Calculated properties

compound	system	functional	remark	shortest Ni-Ti distance from the solute [Å]	shortest Ni-Rh distance from the solute [Å]	Bader charge of the Ni solute [e]	Hirshfeld magnetic moment of the Ni solute [μB]	Voronoi volume of the Ni solute [Å³]
Ni segregant at the Ti-terminated Rh(111)/TiN(111) coincidence interface	most stable site, solute coverage 1 atom per 1.00 nm², 16:13 coincidence cell, 13.9° rotation, TiN strained -0.4% and -0.4%	r²SCAN	an idealized interface, with no sites tried inside the TiN	2.35	2.55	-0.10	0.00	13.3